Calculated properties

* gaseous bis(trimethylsilyl)tellurium (Te(SiMe3)2), Te atom (bonded to 2 Si), free molecule: r2SCAN ΔSCF on r2SCAN+rVV10 geometries (remark: its lab check passed, but lacked some of these elements) core-level Te 3d5/2 binding-energy shift (relative to Te bonded to 2 C in gaseous TeEt2) -0.87 eV, initial-state part of the Te 3d5/2 shift (relative to Te bonded to 2 C in gaseous TeEt2) -0.48 eV, final-state (screening) part of the Te 3d5/2 shift (relative to Te bonded to 2 C in gaseous TeEt2) -0.39 eV
* hydroxylated monoclinic HfO2 (-111) facet with 2.3 terminal OH and 2.3 μ-OH groups per nm², Br atom (in Br2Hf; bonded to Hf) of the adsorbed product of the step O-H* + O-HfBr3* → (O)2HfBr2* + HBr (earlier: HfBr4 binds at O-H and loses Br as HBr), surface coverage 0.76 nm⁻²: r2SCAN on r2SCAN+rVV10 geometries (remark: the product may have lower forms) ground-state partial charge on Br from Bader analysis -0.62 e, Bader charge on Br in the core-hole state, including the charge of the hole 0.13 e, adsorbate Bader electron gain in the core-hole state (overstates charge transfer) 0.24
* gaseous Pd(acac)2, name: bis(acetylacetonato)palladium: ωB97M-V without VV10//ωB97X-D3(BJ) μ 0.00 D
* SrMoO3/t-BaTiO3 (P4mm)/SrMoO3 (001) junction with SrO-terminated electrodes at zero bias (short circuit), 17 cation layers, TiO2-terminated, cubic perovskite SrMoO3 strained to match the film, abrupt interfaces, single domain: r2SCAN+rVV10 (remark: this method missed its lab check; carriers spilled into the film in r2SCAN+rVV10, so barriers and fields reflect a pinned band edge, not the interface; includes any change in the interface's bonding) change in electron barrier height on polarisation reversal (pointing away from the electrode minus towards it) 0.47 eV, change in electron Schottky barrier height on polarization reversal, scaled to a thick film (P away from minus toward the electrode) 0.66 eV, effective screening length λ 0.085 angstrom
* P21/c-phase Hf0.5Zr0.5O2 with 6.25% of cation sites Gd, 3.12% of cation sites Ge and 1.56% of O sites vacant to compensate charge, zero stress, one Zr15Hf14Gd2GeO63 special quasirandom structure (SQS): GGA-PBEsol (remark: not checked against measurements) minimum pseudocubic lattice parameter 5.148 angstrom, intermediate edge length of the pseudocubic cell 5.206 angstrom, longest pseudocubic lattice constant 5.303 angstrom
* WBr2* + H* → WBr* + HBr* on W(110): r2SCAN+rVV10//rev-vdW-DF2 (remark: this method puts whole depositions too far uphill) reaction energy with each species adsorbed separately 2.68 eV
* reaction Ni(CH2CHCH2)(Cp)* → Ni(CH2CHCH2)* + (Cp)* on Al/Ni-terminated NiAl(110) precovered with 12.8 Al per nm², in-plane cell area 0.94 nm²: harmonic transition-state theory on optB88-vdW//rev-vdW-DF2 (remark: the same calculation in rev-vdW-DF2 missed its lab check on clean surfaces' barriers; the surface itself rearranges; DFT didn't follow the whole path) log10(k_rev/s⁻¹) at 300 °C, per site at unit coverages -11.2
* non-crystalline Ga-Zn oxide of metal composition Ga:Zn = 1:5, Zn atom (neighbours O at 1.96, 1.99, 2.00 and 2.02 Å; nearest metal Ga at 2.94 Å; 4.1 Å from the defect) at interstitial H (charge 0; as H on metal; nearest metals Zn at 1.7 Å, Zn at 1.7 Å, Zn at 2.4 Å, Ga at 3.0 Å and Ga at 3.3 Å): r²SCAN (remark: a learned potential made the glass; the isotropic part lacks core polarization; this form is never the stable one in HSE06) Fermi contact term a_iso for ⁶⁷Zn -8.1 MHz, principal ⁶⁷Zn hyperfine coupling constant of smallest magnitude -6.6 MHz, intermediate-magnitude principal value of the ⁶⁷Zn hyperfine tensor -7.9 MHz, zinc-67 principal hyperfine parameter A of largest magnitude -10.0 MHz
* non-crystalline In-Ga oxide of metal composition In:Ga = 1:5, O atom (bonded to 3 Ga; 3.06 Å from the defect) at an O vacancy holding one H (charge +1; as H on metal; the missing O was bonded to 3 Ga; nearest metals Ga at 1.9 Å, Ga at 2.1 Å, Ga at 2.3 Å, In at 3.0 Å and Ga at 3.4 Å): r²SCAN (remark: not checked against measurements; a learned potential made the glass; without the cell's charged background, about 0.2 eV higher per unit of positive charge; with the core hole its sign may differ) O 1s BE shift (initial state only) vs. mean O BE of the defect-free film 1.11 eV, initial-state contribution to the O 1s binding energy shift, referenced to the same atom with no defect present 0.45 eV
* low-density a-InGaZnO4 (ρ = 4.75 g/cm³), In atom (bonded to 5 O; 3.87 Å from the defect) at interstitial H (charge +1; as a hydroxyl; nearest metals Zn at 2.4 Å, Ga at 2.5 Å, Zn at 2.7 Å, Zn at 3.3 Å and Zn at 3.3 Å): HSE06 on r2SCAN geometries (remark: such values missed their lab check, which had only other elements; a learned potential made the glass; includes a lasting rearrangement of the glass) ¹¹⁵In C_Q -211 MHz
* the aqueous cleavage of the Si-N bond of Si(NHSiH3)2F-NHSiH3 (a cluster model of silicon nitride) by NH3, 3 further explicit waters, etchant at 1 mol/L, associative path: PBE0-D3(BJ)/SMD//B3LYP-D4 (remark: this method missed its lab check; the change with temperature is unreliable; ωB97M-V's Si-N barriers are far below those from measured etch rates) decadic logarithm of the Eyring–Polanyi rate per bond in s⁻¹ at 80 °C with etchant at 1 mol dm⁻³ -1.2
* Ir(NH3)(g) dissociating to Ir(g) and NH3(g): B2GP-PLYP-D3(BJ)//ωB97X-D3(BJ) (remark: not checked against measurements; spin-contaminated) BDE(0 K) 0.99 eV
* β-Si3N4 in P63/m, Mg on Si's site next to O on N's site, charge -1, on the N site with 3 Si at 1.73 Å, atom: Mg with 3 N at 1.93 Å and 1 O at 1.98 Å, part of the defect: r2SCAN ΔSCF (remark: such values missed their lab check, which had only other elements; the frozen core may make Mg's shifts 10 to 20% too large) Mg 2p binding energy minus that of magnesium substituting for silicon in charge state -2 1.26 eV, Mg 2p initial-state CLS vs. Mg_Si (q = -2) 1.17 eV, core-hole screening contribution to the Mg 2p binding-energy shift with respect to substitutional Mg_Si with charge -2 0.09 eV
* Ruddlesden-Popper Ba2HfO4, (001) film at -2% biaxial strain, space group I4/mmm, the ideal Ruddlesden-Popper cell's axes a ≤ b, single domain at 0 K and fixed strain: DFT-LDA (remark: not checked against measurements) mean static relative permittivity 26.6, static k value in the film thickness direction 21.7, static dielectric constant along a 29.0, static permittivity εb 29.0, static εr along c 21.7
* the gas-phase ion-pair formation e⁻ + SnHBr3 → SnHBr2⁺ + Br⁻ + e⁻: CCSD(T)//ωB97X-D3(BJ) (remark: not checked against measurements) thermodynamic threshold (T = 0 K) 7.84 eV
* single Mn atom on S-deficient freestanding monolayer 1T-HfS2, one S atom removed from the top surface: rev-vdW-DF2 on r2SCAN+rVV10 geometries (remark: not checked against measurements) permeation barrier through the sheet from the upper side, relative to the adsorption site where the atom lands 1.73 eV, penetration barrier from below, relative to the landing site 2.20 eV